First-principles data

When Al4CoLa2Ge2 (I4/mmm) is calculated with DFT (r2SCAN), the number of electrons in occupied 3p states per Al atom is 2.0, the normalized first moment of the occupied Al 3p projected density of states about EF is -3.74 eV, the number of electrons in occupied 4s states per Ge atom is 1.3, the normalized first moment of the occupied Ge 4s projected density of states about EF is -8.60 eV, the number of electrons in occupied 4p states per Ge atom is 2.8 and the normalized first moment of the occupied Ge 4p projected density of states about EF is -2.79 eV. When C17H12ClNO (P-1) is calculated with r2SCAN+rVV10, the shortest H–N bond length is 1.04 Å, the shortest C–H bond length is 1.08 Å, the shortest C–O bond length is 1.25 Å, the shortest C–N bond length is 1.36 Å, the smallest carbon–carbon separation d_min is 1.37 Å and the shortest C–Cl bond length is 1.74 Å. We ran DFT (r2SCAN) on NaTmC2O6 (C2/c) and found that its atomic volume is 11.8 A^3/atom. When ZnMgTe2 (P3m1) is calculated with r2SCAN+rVV10, the average Bader volume per Mg atom is 7.4 Å^3, the average Bader volume per Zn atom is 17.3 Å^3 and the average Bader volume per Te atom is 49.1 Å^3. We ran DFT (r2SCAN) on Hf4C3S (P6_3/mmc) and found that its intraband plasma frequency is 2.78 eV, its rms band velocity at the Fermi level is 4.41 ×10⁵ m/s, its λ × ρ0 is 31.0 ×10⁻¹⁶ Ω m², its lowest Drude plasma frequency is 2.68 eV, its largest intraband plasma frequency is 2.83 eV and its ρ0λ along the best axis is 30.0 ×10⁻¹⁶ Ω m². We ran r2SCAN+rVV10 on Rb2AsCl5 (I4mm) and found that its centroid of the occupied Cl 3p PDOS (E_VBM = 0) is -1.92 eV. When Rb2LiMnBr6 (P-3m1) is calculated with hybrid DFT (HSE06), the maximum absolute site-projected moment within Mn spheres is 4.17 μB. When MoW3V3 (P-1) is calculated with DFT (r2SCAN), the mean Bader charge on vanadium atoms is 0.64 e, the mean Bader charge on tungsten atoms is -0.54 e and the mean Bader charge on molybdenum atoms is -0.30 e. We ran DFT (r2SCAN) on GaZnRuCo (I-4m2) and found that its number of electrons in occupied 3d states per Co atom is 7.8, its normalized first moment of the occupied Co 3d projected density of states about EF is -2.36 eV, its number of electrons in occupied 4d states per Ru atom is 7.8, its normalized first moment of the occupied Ru 4d projected density of states about EF is -2.08 eV, its number of electrons in occupied 3d states per Zn atom is 9.9 and its normalized first moment of the occupied Zn 3d projected density of states about EF is -7.34 eV. We ran DFT (r2SCAN) on Zn3Ru2La2 (C2/m) and found that its number of electrons in occupied 5d states per La atom is 2.5, its normalized first moment of the occupied La 5d projected density of states about EF is -2.15 eV, its number of electrons in occupied 4f states per La atom is 0.2, its normalized first moment of the occupied La 4f projected density of states about EF is -1.28 eV, its number of electrons in occupied 4d states per Ru atom is 7.7 and its normalized first moment of the occupied Ru 4d projected density of states about EF is -1.70 eV. We ran DFT (r2SCAN) on Co6TaSc5 (Immm) and found that its absolute local spin moment on Sc including SOC is 0.31 μB, its absolute local spin moment on Ta including SOC is 0.31 μB, its absolute local spin moment on Co including SOC is 1.17 μB and its spin contribution to the total magnetic moment with SOC is 2.60 μB per formula unit. We ran r2SCAN+U shifted to the HSE06 gap on CoTi2O5 (Cmcm) and found that its n(0) is 2.21, its electronic part of the relative permittivity (εel) is 4.88, its index of refraction at 589 nm is 2.30, its long-wavelength refractive-index anisotropy is 0.116, its optical anisotropy Δn (589 nm) is 0.132 and its Abbe's number is 18. We ran DFT (r2SCAN) on Mn2Co6C (Fm-3m) and found that its imaginary part of the interband dielectric function at 3 eV is 19 and its imaginary part of the interband dielectric function at 5 eV is 7.6. We ran DFT (r2SCAN) on Ni15Mg2Sr2 (R-3m) and found that its mean Bader charge on strontium atoms is 1.29 e, its mean Bader charge on magnesium atoms is 1.56 e and its mean Bader charge on nickel atoms is -0.38 e. We ran r2SCAN+U on NiCu2O4 (Fdd2) and found that its highest spin moment in any atom-centred sphere is 1.65 μB and its total energy of the lowest non-AM ordering minus that of the lowest AM ordering is -4.2 meV per magnetic atom. When Y3TlRb4O8 (R-3m) is calculated with r2SCAN shifted to the HSE06 gap, the n(0) is 1.91, the electronic part of the relative permittivity (εel) is 3.65, the index of refraction at 589 nm is 1.96, the long-wavelength refractive-index anisotropy is 0.093, the optical anisotropy Δn (589 nm) is 0.108 and the Abbe's number is 21. When ErTb3Tl4S8 (R-3m) is calculated with r2SCAN+rVV10, the shortest Er–S bond length is 2.72 Å, the shortest Tb–S bond length is 2.75 Å and the shortest Tl–S bond length is 3.20 Å. We ran DFT (r2SCAN) on ScErS3 (Pnma) and found that its mean Bader charge on erbium atoms is 2.00 e, its mean Bader charge on scandium atoms is 1.87 e and its mean Bader charge on sulfur atoms is -1.29 e. When Ru4TaTi5 (P4/mmm) is calculated with DFT (r2SCAN), the number of electrons in occupied 3d states per Ti atom is 2.8, the normalized first moment of the occupied Ti 3d projected density of states about EF is -2.37 eV, the number of electrons in occupied 5d states per Ta atom is 4.1, the normalized first moment of the occupied Ta 5d projected density of states about EF is -1.79 eV, the number of electrons in occupied 4d states per Ru atom is 7.4 and the normalized first moment of the occupied Ru 4d projected density of states about EF is -2.93 eV. We ran DFT (r2SCAN) on SnIn2Zn2 (P4/mbm) and found that its intraband plasma frequency is 8.23 eV, its rms band velocity at the Fermi level is 11.5 ×10⁵ m/s, its λ × ρ0 is 8.86 ×10⁻¹⁶ Ω m², its lowest Drude plasma frequency is 7.85 eV, its largest intraband plasma frequency is 8.42 eV and its ρ0λ along the best axis is 8.42 ×10⁻¹⁶ Ω m². When Cu5Pt2Pd5 (C2/m) is calculated with DFT (r2SCAN), the number of electrons in occupied 4d states per Pd atom is 9.4, the normalized first moment of the occupied Pd 4d projected density of states about EF is -2.68 eV, the number of electrons in occupied 5d states per Pt atom is 9.1, the normalized first moment of the occupied Pt 5d projected density of states about EF is -3.01 eV, the number of electrons in occupied 3d states per Cu atom is 9.8 and the normalized first moment of the occupied Cu 3d projected density of states about EF is -2.22 eV. We ran r2SCAN+rVV10 on Sn4CrSe8 (R-3m) and found that its absolute local spin moment on Cr including SOC is 3.14 μB. When C8H16CuF6N4O4V (P2/c) is calculated with r2SCAN+rVV10, the highest spin moment in any atom-centred sphere is 0.78 μB. We ran DFT (r2SCAN) on AlNiTi2 (I4/mmm) (remark: metallic, and in good metals electrons carry most of the heat) and found that its ratio of bulk to shear moduli (K/G) is 2.02, its longitudinal acoustic velocity is 6.60 km s⁻¹, its transverse speed of sound is 3.60 km s⁻¹, its Debye velocity is 4.02 km s⁻¹, its Debye temperature is 490 K and its minimum lattice thermal conductivity κ_min is 1.3 W/(m·K). We ran DFT (r2SCAN) on ZnIr2Ru (P4/mmm) and found that its optical reflectivity R at 450 nm is 68 %, its optical reflectivity R at 550 nm is 64 %, its optical reflectivity R at 633 nm is 67 % and its optical reflectivity R at 650 nm is 68 %. We ran DFT (r2SCAN) on ZnCuY2 (P4/mmm) and found that its principal EFG component Vzz at the Zn site is -0.73 ×10²¹ V/m², its Zn quadrupolar asymmetry parameter ηQ is 0.00, its absolute value of the nuclear quadrupole coupling constant of zinc is 2.15 MHz and its Zn NQR frequency ν_NQR (highest line) is 0.645 MHz. When cubic perovskite BaGeO3 (Pm-3m) is calculated with hybrid DFT (HSE06), the calculated electronic band gap is 0.88 eV. When GaNiCe (P-62m) is calculated with DFT (r2SCAN), the mean Bader charge on cerium atoms is 1.23 e, the mean Bader charge on nickel atoms is -0.88 e and the mean Bader charge on gallium atoms is -0.35 e. We ran DFT (r2SCAN) on CaLa2PtAl3Ge2 (Amm2) and found that its density of states at the Fermi level is 0.45 per eV per atom. We ran DFT (r2SCAN) on RuLaSi (P4/nmm) and found that its absolute value of the nuclear quadrupole coupling constant of ruthenium is 49.7 MHz, its Ru NQR frequency ν_NQR (highest line) is 14.9 MHz, its principal EFG component Vzz at the Si site is 0.07 ×10²¹ V/m² and its Si quadrupolar asymmetry parameter ηQ is 0.00. When HfCoF6 (R-3m) is calculated with hybrid DFT (HSE06), the calculated electronic band gap is 5.15 eV. When Al6PtTb2Si4 (R-3m) is calculated with DFT (r2SCAN), the imaginary part of the interband dielectric function at 3 eV is 17 and the imaginary part of the interband dielectric function at 5 eV is 12.